Computed values

When an Al atom (bonded to 1 Cl at 2.24 Å and 8 Ti at 2.66 to 3.20 Å; bonded to the added Cl; 0.3 Å into the electrode from the electrode's outer plane) at Cl on O's site (1.9 Å into the amorphous HfO2 from the electrode's outer plane) in a stack of amorphous HfO2 between Ti3AlC(001) electrodes is calculated with PBEsol ΔSCF on r²SCAN geometries (remark: atoms' shifts narrowly missed their lab check; one small model of the interface; the stack's own moments are left out), the Fermi-level-referenced Al 2p binding energy (calibrated with one measured line) is 72.86 eV.
We ran r²SCAN+rVV10 on the band of the antisymmetric Hf-O stretch of OH bonded to Hf (one mode per cell) at the reacting site before the step Hf-O-H* + Ti(OMe)4 → Hf-O-Ti(OMe)3* + MeOH (earlier: HfCl4 binds at O-H and loses Cl as HCl, then H2O replaces the grafted group's Cl with OH, releasing HCl (three times)) on α-cristobalite SiO2(101) with a single-silanol density of 4.9 nm⁻² (1.6 nm² cell) (remark: not checked against measurements; less sure, as it couples to atoms that were held) and found that its IR band intensity per simulation cell (electric field along the surface normal) is 0.8 km/mol.
We ran r2SCAN on an O atom (bonded to 3 In and 1 Ga at 2.03 to 2.21 Å) in amorphous In-Ga oxide (In:Ga = 3:1) (defect-free, quenched sample 8) (remark: such values missed their lab check; a learned potential made the glass) and found that its ¹⁷O C_Q is 2.32 MHz and its EFG asymmetry parameter η is 0.68.
We ran PBEsol (partly with r²SCAN force constants) + T-matrix on Al-site Mn (Mn(Al)) in sapphire (Al2O3) (charge -1, 5 unpaired electrons) (remark: not checked against measurements; the defect's scattering is probably a little low; a charged defect's resonance can depend on the cell's size; leaves out scattering by the defect's spin or reorientation) and found that its lowest-lying phonon scattering resonance frequency, phase-shift derived, sharp or broad is 4.9 THz.